Calculated properties

Q: What does r²SCAN give for TaAsTe (Immm, no. 71)?
A: The unit-cell parameter a is 3.660 Å, the lattice parameter b is 5.389 Å, the cell length c is 12.90 Å, the mass density is 10.01 g/cc, the avg. NN distance r_NN is 2.766 Å and the shortest nearest-neighbor distance is 2.681 Å.

Task: estimate the LDA result for a 2D slab of AgSeO3 (P21/m, no. 11) (2 layers thick).
Answer: electron work function 6.19 eV

Task: estimate the r2SCAN+D3(BJ) result for ordered MoS1.25Se0.5Te0.25 (Pm, no. 6).
Answer: E_f -0.88 eV atom⁻¹

Task: estimate the rVV10 result for a 2D slab of Hf2TaS4Se2 (C2/m, no. 12) (1 layer thick).
Answer: electron work function 5.27 eV